[DFT-r2SCAN] triclinic As₂₄N₈OsSn₁₆Zn₁₅ in P1, #1, (121) surface plane: surface energy per unit area = 0.68 J m-2
[DFT-r2SCAN] orthorhombic MoWZr in Imma, #74, (112) surface plane: surface energy per unit area = 2.99 J m-2
[DFT-r2SCAN] Nb3C2 in C2/m, (201) surface: surface energy per unit area = 2.41 J m-2
[DFT-PBEsol] hexagonal Cu₂LiSn in P6₃/mmc, #194, (112̄0) surface plane: surface energy per unit area = 1.00 J m-2